Computed values

According to SOGGA, Al11NaN12 [R3] (two solute atoms far from each other) (remark: doubtful: the cell, or its vacuum, may be too small for this result) has a net spin moment of the cell of 0.324 μB.

According to SOGGA11, a neutral Ti vacancy (Vac_Ti) (6-fold site) in VTi2HfO8 [Cm] (36-atom simulation cell) has a net spin moment of the cell of 1 μB and a largest spin moment on one atom of 0.665 μB.